The Au self-interstitial (Au_i) in purple plague (AuAl2) in Fm-3m (in an open site, not as a dumbbell, lowest such form found) was studied in RPBE + dilute-defect thermodynamics with r2SCAN vibrations (remark: not checked against measurements), where its lg cd at thermal equilibrium, 400 °C, stoichiometric material, cd per lattice site equals -10.3, its log10 of the equilibrium defect site fraction (per lattice site) at 400 °C, 0.2 at.% Al excess equals -13.9 and its log10 of the equilibrium defect site fraction (per lattice site) at 400 °C, 0.2 at.% Au excess equals -6.5.
Within r2SCAN + dilute-defect thermodynamics with r2SCAN vibrations, a Hf-on-Si antisite defect (HfSi) in dihafnium silicide (Hf2Si) in I4/mcm (remark: not checked against measurements) is found to have a lg cd at thermal equilibrium, 400 °C, stoichiometric material, cd per lattice site of -26.9, a log10 of the equilibrium defect site fraction (per lattice site) at 400 °C, 0.2 at.% Hf excess of -2.8 and a log10 of the equilibrium defect site fraction (per lattice site) at 400 °C, 0.2 at.% Si excess of -43.6.
Within r2SCAN + dilute-defect thermodynamics with r2SCAN vibrations, the Nb vacancy (VNb) in niobium trialuminide (Al3Nb) in I4/mmm (D022 structure) (remark: this method missed its lab check on diffusion in compounds) is found to have a lg cd at thermal equilibrium, 400 °C, stoichiometric material, cd per lattice site of -13.4, a log10 of the equilibrium defect site fraction (per lattice site) at 400 °C, 0.2 at.% Al excess of -2.6 and a log10 of the equilibrium defect site fraction (per lattice site) at 400 °C, 0.2 at.% Nb excess of -21.5.
The Li self-interstitial (Li_i) in Al3Li in Pm-3m (in an open site, not as a dumbbell, lowest such form found) was studied in RPBE + dilute-defect thermodynamics with r2SCAN vibrations (remark: not checked against measurements), where its lg cd at thermal equilibrium, 400 °C, stoichiometric material, cd per lattice site equals -14.9, its log10 of the equilibrium defect site fraction (per lattice site) at 400 °C, 0.2 at.% Al excess equals -14.9 and its log10 of the equilibrium defect site fraction (per lattice site) at 400 °C, 0.2 at.% Li excess equals -14.8.
Within r2SCAN + dilute-defect thermodynamics with r2SCAN vibrations, interstitial Al in Al3Zr in I4/mmm (Al-Al dumbbell on Al's site, oriented about ⟨001⟩, D023 structure) (remark: not checked against measurements) is found to have a lg cd at thermal equilibrium, 400 °C, stoichiometric material, cd per lattice site of -15.8, a log10 of the equilibrium defect site fraction (per lattice site) at 400 °C, 0.2 at.% Al excess of -12.9 and a log10 of the equilibrium defect site fraction (per lattice site) at 400 °C, 0.2 at.% Zr excess of -18.1.
Al on Ir's site in IrAl in Pm-3m was studied in PBEsol + dilute-defect thermodynamics with r2SCAN vibrations (remark: not checked against measurements; pairs of vacancies form at almost no cost in this crystal), where its lg cd at thermal equilibrium, 400 °C, stoichiometric material, cd per lattice site equals -22.9, its log10 of the equilibrium defect site fraction (per lattice site) at 400 °C, 0.2 at.% Al excess equals -21.5 and its log10 of the equilibrium defect site fraction (per lattice site) at 400 °C, 0.2 at.% Ir excess equals -24.2.
Within PBEsol + dilute-defect thermodynamics with r2SCAN vibrations, the Ti vacancy (VTi) in titanium disilicide (TiSi2) in Fddd (with a the shortest axis and c the longest) (remark: the same calculation in r2SCAN missed its lab check on diffusion in compounds) is found to have a lg cd at thermal equilibrium, 400 °C, stoichiometric material, cd per lattice site of -17.5, a log10 of the equilibrium defect site fraction (per lattice site) at 400 °C, 0.2 at.% Si excess of -7.1 and a log10 of the equilibrium defect site fraction (per lattice site) at 400 °C, 0.2 at.% Ti excess of -27.2.
A Ca-on-Al antisite defect (CaAl) in Al4Ca in I4/mmm (site of multiplicity 4 and symmetry 4mm) was studied in RPBE + dilute-defect thermodynamics with r2SCAN vibrations (remark: not checked against measurements), where its lg cd at thermal equilibrium, 400 °C, stoichiometric material, cd per lattice site equals -21.0, its log10 of the equilibrium defect site fraction (per lattice site) at 400 °C, 0.2 at.% Al excess equals -23.9 and its log10 of the equilibrium defect site fraction (per lattice site) at 400 °C, 0.2 at.% Ca excess equals -7.9.
Within RPBE + dilute-defect thermodynamics with r2SCAN vibrations, interstitial Ru in RuAl in Pm-3m (Ru-Ru dumbbell on Ru's site, oriented about ⟨010⟩) (remark: not checked against measurements; uses lower magnetic states in which it wasn't relaxed) is found to have a lg cd at thermal equilibrium, 400 °C, stoichiometric material, cd per lattice site of -35.1, a log10 of the equilibrium defect site fraction (per lattice site) at 400 °C, 0.2 at.% Al excess of -37.5 and a log10 of the equilibrium defect site fraction (per lattice site) at 400 °C, 0.2 at.% Ru excess of -32.8.
Within r2SCAN + dilute-defect thermodynamics with r2SCAN vibrations, a Zr-on-Si antisite defect (ZrSi) in dizirconium silicide (Zr2Si) in I4/mcm (remark: not checked against measurements; uses lower magnetic states in which it wasn't relaxed) is found to have a lg cd at thermal equilibrium, 400 °C, stoichiometric material, cd per lattice site of -23.5, a log10 of the equilibrium defect site fraction (per lattice site) at 400 °C, 0.2 at.% Si excess of -38.9 and a log10 of the equilibrium defect site fraction (per lattice site) at 400 °C, 0.2 at.% Zr excess of -2.7.
W vacancy in W in Im-3m was studied in PBEsol + dilute-defect thermodynamics with r2SCAN vibrations (remark: the same calculation in r2SCAN missed its lab check on diffusion in compounds, but not in pure metals), where its log₁₀ of the thermal-equilibrium defect concentration at 400 °C, in defects per lattice site equals -25.3.
A Si-on-Mo antisite defect (SiMo) in pentamolybdenum trisilicide (Mo5Si3) in I4/mcm (site of multiplicity 16 and symmetry m..) was studied in RPBE + dilute-defect thermodynamics with r2SCAN vibrations (remark: not checked against measurements), where its lg cd at thermal equilibrium, 400 °C, stoichiometric material, cd per lattice site equals -14.1, its log10 of the equilibrium defect site fraction (per lattice site) at 400 °C, 0.2 at.% Mo excess equals -19.4 and its log10 of the equilibrium defect site fraction (per lattice site) at 400 °C, 0.2 at.% Si excess equals -7.7.
Within r2SCAN + dilute-defect thermodynamics with r2SCAN vibrations, Ni vacancy in Ni3Si in Pm-3m (remark: this method missed its lab check on diffusion in compounds; uses lower magnetic states in which it wasn't relaxed) is found to have a lg cd at thermal equilibrium, 400 °C, stoichiometric material, cd per lattice site of -10.5, a log10 of the equilibrium defect site fraction (per lattice site) at 400 °C, 0.2 at.% Ni excess of -11.5 and a log10 of the equilibrium defect site fraction (per lattice site) at 400 °C, 0.2 at.% Si excess of -9.4.
Within PBEsol + dilute-defect thermodynamics with r2SCAN vibrations, the Al vacancy (VAl) in Al3Lu in Pm-3m (remark: the same calculation in r2SCAN missed its lab check on diffusion in compounds) is found to have a lg cd at thermal equilibrium, 400 °C, stoichiometric material, cd per lattice site of -10.0, a log10 of the equilibrium defect site fraction (per lattice site) at 400 °C, 0.2 at.% Al excess of -12.2 and a log10 of the equilibrium defect site fraction (per lattice site) at 400 °C, 0.2 at.% Lu excess of -7.4.
A Mo-on-Al antisite defect (MoAl) in Al5Mo in R-3c (site of multiplicity 18 and symmetry .2) was studied in PBEsol + dilute-defect thermodynamics with r2SCAN vibrations (remark: not checked against measurements), where its lg cd at thermal equilibrium, 400 °C, stoichiometric material, cd per lattice site equals -14.9, its log10 of the equilibrium defect site fraction (per lattice site) at 400 °C, 0.2 at.% Al excess equals -19.2 and its log10 of the equilibrium defect site fraction (per lattice site) at 400 °C, 0.2 at.% Mo excess equals -2.9.
The Ca vacancy (VCa) in calcium disilicide (CaSi2) in R-3m was studied in RPBE + dilute-defect thermodynamics with r2SCAN vibrations (remark: the same calculation in r2SCAN missed its lab check on diffusion in compounds), where its lg cd at thermal equilibrium, 400 °C, stoichiometric material, cd per lattice site equals -5.6, its log10 of the equilibrium defect site fraction (per lattice site) at 400 °C, 0.2 at.% Ca excess equals -11.9 and its log10 of the equilibrium defect site fraction (per lattice site) at 400 °C, 0.2 at.% Si excess equals -2.5.
An Al-on-vanadium antisite defect (Al_V) in vanadium trialuminide (Al3V) in I4/mmm (D022 structure) was studied in RPBE + dilute-defect thermodynamics with r2SCAN vibrations (remark: not checked against measurements), where its lg cd at thermal equilibrium, 400 °C, stoichiometric material, cd per lattice site equals -12.3, its log10 of the equilibrium defect site fraction (per lattice site) at 400 °C, 0.2 at.% Al excess equals -4.8 and its log10 of the equilibrium defect site fraction (per lattice site) at 400 °C, 0.2 at.% V excess equals -18.0.
The Hf self-interstitial (Hf_i) in hafnium disilicide (HfSi2) in Cmcm (in an open site, not as a dumbbell, lowest such form found) was studied in RPBE + dilute-defect thermodynamics with r2SCAN vibrations (remark: not checked against measurements), where its lg cd at thermal equilibrium, 400 °C, stoichiometric material, cd per lattice site equals -38.9, its log10 of the equilibrium defect site fraction (per lattice site) at 400 °C, 0.2 at.% Hf excess equals -33.9 and its log10 of the equilibrium defect site fraction (per lattice site) at 400 °C, 0.2 at.% Si excess equals -41.4.
The Ca vacancy (VCa) in calcium monosilicide (CaSi) in Cmcm was studied in RPBE + dilute-defect thermodynamics with r2SCAN vibrations (remark: the same calculation in r2SCAN missed its lab check on diffusion in compounds), where its lg cd at thermal equilibrium, 400 °C, stoichiometric material, cd per lattice site equals -8.7, its log10 of the equilibrium defect site fraction (per lattice site) at 400 °C, 0.2 at.% Ca excess equals -15.0 and its log10 of the equilibrium defect site fraction (per lattice site) at 400 °C, 0.2 at.% Si excess equals -3.5.
Within r2SCAN + dilute-defect thermodynamics with r2SCAN vibrations, the Y self-interstitial (Y_i) in Al3Y in P63/mmc (Y-Al dumbbell on Al's site, oriented about ⟨1-10⟩) (remark: not checked against measurements) is found to have a lg cd at thermal equilibrium, 400 °C, stoichiometric material, cd per lattice site of -35.7, a log10 of the equilibrium defect site fraction (per lattice site) at 400 °C, 0.2 at.% Al excess of -42.5 and a log10 of the equilibrium defect site fraction (per lattice site) at 400 °C, 0.2 at.% Y excess of -23.0.
Within r2SCAN + dilute-defect thermodynamics with r2SCAN vibrations, interstitial Ni in NiSi in Pnma (in an open site, not as a dumbbell, lowest such form found) (remark: not checked against measurements) is found to have a lg cd at thermal equilibrium, 400 °C, stoichiometric material, cd per lattice site of -9.1, a log10 of the equilibrium defect site fraction (per lattice site) at 400 °C, 0.2 at.% Ni excess of -3.8 and a log10 of the equilibrium defect site fraction (per lattice site) at 400 °C, 0.2 at.% Si excess of -15.4.
An Al-on-Cu antisite defect (AlCu) in Cu3Al in Pmmn (site of multiplicity 2 and symmetry mm2, with the a axis shorter than b) was studied in r2SCAN + dilute-defect thermodynamics with r2SCAN vibrations (remark: not checked against measurements), where its lg cd at thermal equilibrium, 400 °C, stoichiometric material, cd per lattice site equals -3.6, its log10 of the equilibrium defect site fraction (per lattice site) at 400 °C, 0.2 at.% Al excess equals -3.2 and its log10 of the equilibrium defect site fraction (per lattice site) at 400 °C, 0.2 at.% Cu excess equals -4.0.
Ta substituting for Si and paired with an Si self-interstitial in ditantalum silicide (Ta2Si) in I4/mcm (lowest such form found) was studied in r2SCAN + dilute-defect thermodynamics with r2SCAN vibrations (remark: not checked against measurements), where its lg cd at thermal equilibrium, 400 °C, stoichiometric material, cd per lattice site equals -52.4, its log10 of the equilibrium defect site fraction (per lattice site) at 400 °C, 0.2 at.% Si excess equals -57.8 and its log10 of the equilibrium defect site fraction (per lattice site) at 400 °C, 0.2 at.% Ta excess equals -45.0.
The Al self-interstitial (Al_i) in copper dialuminide (CuAl2) in I4/mcm (in an open site, not as a dumbbell, lowest such form found) was studied in PBEsol + dilute-defect thermodynamics with r2SCAN vibrations (remark: not checked against measurements), where its lg cd at thermal equilibrium, 400 °C, stoichiometric material, cd per lattice site equals -14.6, its log10 of the equilibrium defect site fraction (per lattice site) at 400 °C, 0.2 at.% Al excess equals -13.9 and its log10 of the equilibrium defect site fraction (per lattice site) at 400 °C, 0.2 at.% Cu excess equals -15.2.
Pt on Al's site in Pt2Al3 in P-3m1 (site of multiplicity 2 and symmetry 3m.) was studied in RPBE + dilute-defect thermodynamics with r2SCAN vibrations (remark: not checked against measurements), where its lg cd at thermal equilibrium, 400 °C, stoichiometric material, cd per lattice site equals -16.7, its log10 of the equilibrium defect site fraction (per lattice site) at 400 °C, 0.2 at.% Al excess equals -25.8 and its log10 of the equilibrium defect site fraction (per lattice site) at 400 °C, 0.2 at.% Pt excess equals -4.5.
Within r2SCAN + dilute-defect thermodynamics with r2SCAN vibrations, the vanadium self-interstitial in vanadium disilicide (VSi2) in P6222 (in an open site, not as a dumbbell, lowest such form found) (remark: not checked against measurements) is found to have a lg cd at thermal equilibrium, 400 °C, stoichiometric material, cd per lattice site of -39.9, a log10 of the equilibrium defect site fraction (per lattice site) at 400 °C, 0.2 at.% Si excess of -52.0 and a log10 of the equilibrium defect site fraction (per lattice site) at 400 °C, 0.2 at.% V excess of -31.8.
An Al-on-Re antisite defect (AlRe) in Al6Re in Cmcm was studied in PBEsol + dilute-defect thermodynamics with r2SCAN vibrations (remark: not checked against measurements), where its lg cd at thermal equilibrium, 400 °C, stoichiometric material, cd per lattice site equals -10.7, its log10 of the equilibrium defect site fraction (per lattice site) at 400 °C, 0.2 at.% Al excess equals -2.7 and its log10 of the equilibrium defect site fraction (per lattice site) at 400 °C, 0.2 at.% Re excess equals -19.7.
A Ni-on-Al antisite defect (NiAl) in Al3Ni in Pnma (site of multiplicity 8 and symmetry 1) was studied in PBEsol + dilute-defect thermodynamics with r2SCAN vibrations (remark: not checked against measurements), where its lg cd at thermal equilibrium, 400 °C, stoichiometric material, cd per lattice site equals -7.4, its log10 of the equilibrium defect site fraction (per lattice site) at 400 °C, 0.2 at.% Al excess equals -13.5 and its log10 of the equilibrium defect site fraction (per lattice site) at 400 °C, 0.2 at.% Ni excess equals -2.7.
Within PBEsol + dilute-defect thermodynamics with r2SCAN vibrations, a Ti-on-Al antisite defect (TiAl) in Al2Ti in Cmmm (site of multiplicity 4 and symmetry m2m, with the a axis shorter than b) (remark: not checked against measurements) is found to have a lg cd at thermal equilibrium, 400 °C, stoichiometric material, cd per lattice site of -9.4, a log10 of the equilibrium defect site fraction (per lattice site) at 400 °C, 0.2 at.% Al excess of -14.9 and a log10 of the equilibrium defect site fraction (per lattice site) at 400 °C, 0.2 at.% Ti excess of -4.0.
The Si self-interstitial (Si_i) in dinickel silicide (Ni2Si) in Pnma (Si-Si dumbbell on Si's site, oriented about ⟨201⟩) was studied in PBEsol + dilute-defect thermodynamics with r2SCAN vibrations (remark: not checked against measurements), where its lg cd at thermal equilibrium, 400 °C, stoichiometric material, cd per lattice site equals -32.7, its log10 of the equilibrium defect site fraction (per lattice site) at 400 °C, 0.2 at.% Ni excess equals -35.8 and its log10 of the equilibrium defect site fraction (per lattice site) at 400 °C, 0.2 at.% Si excess equals -23.9.
Au on Al's site in AuAl in P21/m (site of multiplicity 2 and symmetry m, lowest such form found, cell with β = 92°) was studied in PBEsol + dilute-defect thermodynamics with r2SCAN vibrations (remark: not checked against measurements), where its lg cd at thermal equilibrium, 400 °C, stoichiometric material, cd per lattice site equals -7.1, its log10 of the equilibrium defect site fraction (per lattice site) at 400 °C, 0.2 at.% Al excess equals -11.3 and its log10 of the equilibrium defect site fraction (per lattice site) at 400 °C, 0.2 at.% Au excess equals -2.9.
Within RPBE + dilute-defect thermodynamics with r2SCAN vibrations, the Rh vacancy (VRh) in rhodium silicide (RhSi) in P213 (remark: the same calculation in r2SCAN missed its lab check on diffusion in compounds) is found to have a lg cd at thermal equilibrium, 400 °C, stoichiometric material, cd per lattice site of -7.0, a log10 of the equilibrium defect site fraction (per lattice site) at 400 °C, 0.2 at.% Rh excess of -11.5 and a log10 of the equilibrium defect site fraction (per lattice site) at 400 °C, 0.2 at.% Si excess of -2.4.